Computed values

Formula & Space group & Case & Theory & Remark & Result & measured \\
\hline
Zr2Ti3N5 & C2/m & +1% uniaxial strain along [001] & PBEsol & - & calculated band-gap energy 0.00 eV & - \\
rock-salt LaSe & - & - & PBEsol & - & density of states N(E) averaged over approximately E$_F$ ± 0.2 eV 0.589 states/eV per atom; avg. Fermi velocity v$_F$ 6.953 10⁵ m/s & - \\
Zn2SSe & P-4m2 & -1.5% biaxial strain in the (110) plane & PBE & - & lowest zone-center optical phonon frequency (negative if imaginary) 77.28 1/cm; direction-averaged optical dielectric constant 6.594; directionally averaged long-wavelength refractive index 2.568 & - \\
O$_5$SbTa & Pm & - & GW (G₀W₀@PBE) & - & calculated lowest direct bandgap 3.678 eV & - \\
Cu$_2$In$_2$S$_3$Se & C2 & - & PBEsol & - & bulk modulus K 73 GPa & - \\
CoCu3 & P4/mmm & - & LDA & - & density of states N(E) averaged over approximately E$_F$ ± 0.2 eV 0.780 states/eV per atom; avg. Fermi velocity v$_F$ 3.612 10⁵ m/s; spin polarisation near the Fermi level -56.11 %; highest spin moment of any atom 1.470 μ_B & - \\
CuSbS2 & Pnma & +5.4% shear strain between [100] and [001] & PBE+D3 & - & calculated lowest direct bandgap 0.933 eV & unstrained CuSbS2 (Pnma): smallest direct gap = 1.6 eV (300 K, optical absorption) \\
NaSb2NbO6 & P4mm & - & SevenNet-0+D3(BJ) (machine-learned potential) & - & heat of formation -1.70 eV atom⁻¹ & - \\
MgO$_2$Sn & - & 2D sheet, +1% biaxial strain in its plane & PBE & - & energy relative to the unstrained structure 0.502 meV atom⁻¹; mean in-plane 2D stress (positive = tensile) 0.867 N/m & - \\
AlCTi$_2$ MAX phase & - & at 3 GPa & PBEsol & - & volume 13.4 A^3/atom & - \\
ilmenite CdO$_3$Sn & R-3 & - & SevenNet-l3i5 (machine-learned potential) & - & heat of formation -1.43 eV atom⁻¹ & - \\
CO$_4$Sn & P4/nbm & - & PBE & - & heat of formation -0.92 eV atom⁻¹ & - \\
Co$_3$Fe$_5$Pt$_2$ & P4/mmm & - & PBEsol & doubtful: it includes the strain energy of another functional's geometry & heat of formation -0.08 eV atom⁻¹ & - \\
Ag$_3$Fe$_2$O$_6$Ta & C2/m & - & r2SCAN & - & highest spin moment of any atom 3.670 μ_B & - \\
AuSbS2 & R-3m & - & PBEsol & - & density of states N(E) averaged over approximately E$_F$ ± 0.2 eV 0.301 states/eV per atom; avg. Fermi velocity v$_F$ 7.349 10⁵ m/s & - \\
AlAs$_4$GaIn$_2$ & P-42m & - & PBE & doubtful: the gap is so narrow that the bands may be crossed or inverted & calculated band-gap energy 0.06 eV & - \\